Calculated properties

the reaction Hf(N(CH3)2)4* + H* → Hf(N(CH3)2)3* + HN(CH3)2* on Si-terminated HfSi(210) (axes b < c < a); rev-vdW-DF2 (remark: the saddle is only one stage's, and another may be higher; DFT didn't follow the whole path); length of the breaking Hf-N bond in the transition state: 2.37 Å; d(N–H) at the transition state for the incipient bond: 1.42 Å; rigid-slab imaginary frequency at the first-order saddle point, given as a positive number: 1238 1/cm; net adsorbate charge at the transition state from Bader analysis: -0.29 e; zero-point energy correction to the forward activation energy: -0.01 eV